Calculations on γ-Sr2GeSe4 with r2SCAN+rVV10 yield a formation energy of -1.51 eV/atom.
With r2SCAN meta-GGA, we obtain for BaNd2ZnO5 in I4/mcm, No. 140 a formation energy of -3.04 eV/atom.
Calculations on SrCo2B2 in I4/mmm, No. 139 with r2SCAN meta-GGA yield a formation energy of -0.29 eV/atom.
With r2SCAN meta-GGA, we obtain for TiMo2AlC2 MAX phase a formation energy of -0.52 eV/atom.